Computed values

## Ta₁₂Re₄CuS₄ (space group P-42m)
r²SCAN results
enthalpy of formation: -0.47 eV/atom

## RhCu₁₂Ga₃ (space group P4/mmm)
r²SCAN results
calculated E_g: 0.00 eV

## PrAlO₃ (praseodymium aluminate) (space group Pbcm), (111) surface
r²SCAN results
E_surf: 0.76 J/m^2

## CuPdVO6 (space group P-421m)
r²SCANh results
calculated direct band gap: 0.69 eV
ρ_calc: 5.95 g/cm^3
formation energy ΔE_cp relative to the most competing phases: 140 meV per atom

## CuMg₁₁Ni₁₂O₂₄ (space group P-1)
r²SCAN+U results
highest magnetic moment on any atom: 1.70 μ_B
spontaneous magnetization: 0.00 T
energy gain of the FM state over the most stable alternative spin configuration: -95 meV per magnetic atom

## Ba₃₅GdGe₁₆O₄ (space group Pm)
r²SCAN results
remark: the magnetic order is undecided
highest magnetic moment on any atom: 6.85 μ_B
spontaneous magnetization: 0.05 T
absolute DOS spin polarization at E_F: 85 %
energy gain of the FM state over the most stable alternative spin configuration: 2 meV per magnetic atom

## Pd2PtB (space group Pnma)
r²SCAN results
ρ_calc: 13.52 g/cm^3
formation energy ΔE_cp relative to the most competing phases: -1 meV per atom
E_coh per atom: 5.28 eV/atom
density of states at the Fermi energy: 0.35 per eV per atom

## Co2O3 (space group R-3c)
r²SCAN+U results
calculated direct band gap: 2.43 eV

## Y₆Zr₃N₈F₂ (space group R-3m), compare: mixture
BEEF-vdW against the same mixture relaxed again results
ΔE vs. competing-phase mixture (BEEF-vdW): 23 meV per atom

## BiInF₈ (space group C2/m)
HSE06+D3 results
calculated E_g: 5.11 eV

## NaAlSnP₂ (space group P3m1), (10-10) surface
r²SCAN+rVV10 results
E_surf: 0.73 J/m^2

## LuHf₂TaC₄ (space group R-3m)
r²SCAN results
B_0: 234 GPa

## Na3Fe3Te2O12 (space group Ia-3d)
r²SCAN+U results
volume per atom: 12.3 A^3/atom

## Mg₅Sn₂ (space group Ibam)
r²SCAN results
enthalpy of formation: -0.14 eV/atom

## Li₂ZnSiC₂ (space group I-42d)
r²SCAN results
ρ_calc: 3.90 g/cm^3
formation energy ΔE_cp relative to the most competing phases: 235 meV per atom
E_coh per atom: 4.06 eV/atom

## Ru₃B₂ (space group P6₃/mmc)
r²SCAN results
B_0: 319 GPa